Simulation summary

r²SCAN gives Hf2O10STe (Pmc21, no. 26) (remark: doubtful: it includes the strain energy of another functional's geometry) a formation energy from the elements of -2.2 eV/atom.